Within r2SCAN+rVV10//rev-vdW-DF2, Zn(Me-amd) adsorbed on Ru(0001) (Me-amd: N,N'-dimethylacetamidinate) (remark: the same calculation in rev-vdW-DF2 missed its lab check; some starts fell apart, so it may be short-lived) is found to have an E_form using solid Zn and CH4, NH3 and H2 gases as references of 2.84 eV.
interstitial O2 in a-InGaZnO4 (cooling rate 3 K/ps) (at a site beside a void where it rests at charge 0 as a triplet O2 molecule, with O bonded to no metal, and O bonded to no metal, Fermi level at the conduction band minimum, against O2 gas) was studied in HSE06 (remark: a learned potential made the glass; not checked against measurements, and a related check on crystals missed; without dispersion; one site in one model), where its charged-state formation energy (q = 0) equals 1.32 eV, its charged-state formation energy (q = -1) equals 0.61 eV and its charged-state formation energy (q = -2) equals 0.22 eV.
cyclo-CH(O)CH2CHCHCHCH_ads at the Rh(111) surface was studied in optB88-vdW//rev-vdW-DF2 (remark: the same calculation in rev-vdW-DF2 missed its lab check), where its E_form (ref. H2O(g), CH4(g), H2(g)) equals 5.18 eV.
N adatom on Mo(110) precovered with 5.3 CN per nm² (1.12 nm² cell) was studied in RPBE//rev-vdW-DF2 (remark: the same calculation in rev-vdW-DF2 missed its lab check on clean surfaces; the layer rearranges into a higher form than its reference, and a lower one may exist), where its energy of formation from NH3(g) and H2(g) equals -0.05 eV and its coverage-induced change in adsorption energy from the clean surface (positive if weaker) equals 0.54 eV.
Within optB88-vdW//rev-vdW-DF2, atomic N adsorbed on Ir(111) precovered with 5.8 CH per nm² (1.03 nm² cell) (remark: the same calculation in rev-vdW-DF2 missed its lab check on clean surfaces) is found to have an energy of formation from NH3(g) and H2(g) of 0.98 eV and a coverage-induced change in adsorption energy from the clean surface (positive if weaker) of 0.47 eV.